Computed values

Crystal & System & Functional & Remark & Gibbs free energy of TS6 (Ge-N bond cleavage) relative to the separated reactants at 25 °C [kJ/mol] \\
\hline
the aqueous cleavage of the Ge-N bond of GeF3-NHGe(OH)3 (a cluster model of the oxidised surface of a nitride of Ge) by H2O2 (keeping its O-O bond) & 3 further explicit waters, etchant at 1 mol/L, associative path & LC-ωPBE-D3(BJ)/SMD//B3LYP-D4 & this method missed its lab check; no saddle was found, so a constrained structure stands in for it & 9.3 \\